Computed values

VO (space group I4/mmm, #139)
functional: DFT-PBE
lattice parameter along the a axis: 3.034 angstrom
unit-cell parameter c: 4.271 angstrom
density: 5.652 g/cm3
mean nearest-neighbour distance: 2.136 angstrom
minimum first-shell coordination distance d_min of V: 2.136 angstrom
longest V–X distance (X = first-shell neighbor): 2.146 angstrom
observed: VO (Fm-3m): density 5.76 g/cm³ (288 to 298 K)

NiO (space group R-3m)
functional: DFT-PBE
lattice parameter along the a axis: 2.970 angstrom
unit-cell parameter c: 7.229 angstrom
density: 6.738 g/cm3
mean nearest-neighbour distance: 2.096 angstrom
minimum first-shell coordination distance d_min of Ni: 2.096 angstrom
longest Ni–X distance (X = first-shell neighbor): 2.096 angstrom
observed: a = 4.18 Å (NaCl type, rhombohedrally distorted), density 6.79 g/cm³ (trigonal, 296 K, X-ray density)

RuCo3Si4 (space group R3, #146), biaxially strained by -1% in the (0001) plane
functional: DFT-PBE
lattice parameter along the a axis: 6.318 angstrom
unit-cell parameter c: 7.934 angstrom
density: 7.087 g/cm3
mean nearest-neighbour distance: 2.321 angstrom
minimum first-shell coordination distance d_min of Co: 2.312 angstrom
longest Co–X distance (X = first-shell neighbor): 2.838 angstrom

Bi4Sb2Te5Se (space group P3m1, #156), biaxially strained by +2% in the (0001) plane
functional: PBE+D3(BJ)
lattice parameter along the a axis: 4.434 angstrom
unit-cell parameter c: 22.96 angstrom
density: 7.630 g/cm3
mean nearest-neighbour distance: 3.071 angstrom
minimum first-shell coordination distance d_min of Bi: 3.011 angstrom
longest Bi–X distance (X = first-shell neighbor): 3.264 angstrom

La5Ni6Ga11 (space group Cmmm, #65)
functional: DFT-PBE
lattice parameter along the a axis: 13.72 angstrom
b-axis length: 14.08 angstrom
unit-cell parameter c: 4.241 angstrom

LaBiIn2O6 (space group P-3m1, #164)
functional: DFT-PBEsol
lattice parameter along the a axis: 3.771 angstrom
unit-cell parameter c: 12.43 angstrom
density: 7.309 g/cm3
mean nearest-neighbour distance: 2.167 angstrom
minimum first-shell coordination distance d_min of In: 2.083 angstrom
longest In–X distance (X = first-shell neighbor): 2.177 angstrom

Pb2ZrSnO6 (space group Pmm2), +0.5% biaxial strain in the (001) plane
functional: DFT-PBE
lattice parameter along the a axis: 4.169 angstrom
b-axis length: 8.289 angstrom
unit-cell parameter c: 4.219 angstrom
density: 8.204 g/cm3
mean nearest-neighbour distance: 2.145 angstrom
minimum first-shell coordination distance d_min of Zr: 1.978 angstrom

GdAg2Zn9 (space group P63/mmc, #194)
functional: PBE+U
lattice parameter along the a axis: 5.262 angstrom
unit-cell parameter c: 16.60 angstrom

WTeReO9 (space group P3m1, #156)
functional: DFT-PBEsol
lattice parameter along the a axis: 5.357 angstrom
unit-cell parameter c: 6.560 angstrom
density: 6.535 g/cm3
mean nearest-neighbour distance: 1.885 angstrom

IrPtO4 (space group Pmmm)
functional: DFT-PBE
lattice parameter along the a axis: 3.213 angstrom
b-axis length: 6.439 angstrom
unit-cell parameter c: 6.457 angstrom
density: 11.22 g/cm3
mean nearest-neighbour distance: 1.991 angstrom
minimum first-shell coordination distance d_min of Pt: 1.997 angstrom

ScGaBi2O6 (space group R3, #146)
functional: DFT-PBE
lattice parameter along the a axis: 5.686 angstrom
unit-cell parameter c: 14.32 angstrom
density: 7.809 g/cm3
mean nearest-neighbour distance: 2.075 angstrom
minimum first-shell coordination distance d_min of Sc: 2.053 angstrom
longest Sc–X distance (X = first-shell neighbor): 2.217 angstrom

YTi4Cu3O12 (space group Im-3, #204)
functional: DFT-PBE
lattice parameter along the a axis: 7.472 angstrom
density: 5.278 g/cm3
mean nearest-neighbour distance: 2.013 angstrom
minimum first-shell coordination distance d_min of Cu: 2.018 angstrom
longest Cu–X distance (X = first-shell neighbor): 2.018 angstrom